Simulation summary

crystal & system & theory & remark & result \\
\hline
the reaction cyclo[CCCH2CHCCCHCH]* → CCH2CHCCCHCHC* on Ir(100) & - & rev-vdW-DF2 & this method missed its lab check & transition-state energy relative to the adsorbed reactant 1.25 eV \\
the reaction Ru(tmm)(CO)3* → Ru(CH2C(CH)CH2)(CO)3* + H* on Ru(10-15) precovered with 8.9 O per nm² & 1.69 nm² cell, tmm: trimethylenemethane & r2SCAN+rVV10//rev-vdW-DF2 & the same calculation in rev-vdW-DF2 missed its lab check on clean surfaces' barriers; the layer rearranges into a higher form than its reference, and a lower one may exist; an adsorbed state may be short-lived; the layer has a lower arrangement that the search missed; the search may have missed a lower arrangement of the layer; the barrier may be too low, as DFT didn't follow the whole path & transition-state energy relative to the adsorbed reactant 1.34 eV \\
reaction MoCp(CO)2(NO)* → MoCp(CO)(NO)* + CO* on Mo(110) precovered with 9.1 CO per nm² & in-plane cell area 1.75 nm² & r2SCAN+rVV10//rev-vdW-DF2 & the same calculation in rev-vdW-DF2 missed its lab check on clean surfaces' barriers; an adsorbed state may be short-lived; the barrier may be too high, as the path starts above the reactants' lowest state & transition-state energy relative to the adsorbed reactant 1.43 eV \\
decomposition of adsorbed SiCl$_{2}$N(C(CH$_{3}$)(NCH$_{3}$))(CH$_{3}$) to adsorbed SiClN(C(CH$_{3}$)(NCH$_{3}$))(CH$_{3}$) and adsorbed Cl over the Co/Si-terminated (110) surface of CoSi$_{2}$ & - & rev-vdW-DF2 & this method missed its lab check & transition-state energy relative to the adsorbed reactant 0.33 eV \\
the reaction CH3OH* → CH2OH* + H* on Rh(211) precovered with 5.6 Cl per nm² & 1.07 nm² cell & r2SCAN+rVV10//rev-vdW-DF2 & the same calculation in rev-vdW-DF2 missed its lab check on clean surfaces' barriers; the barrier may be too high, as the path starts above the reactants' lowest state; the slab's lower magnetic state isn't used & transition-state energy relative to the adsorbed reactant 0.81 eV; transition-state energy relative to the separately adsorbed products 0.62 eV; change in transition-state energy from the clean surface, with both energies relative to the gas 0.44 eV \\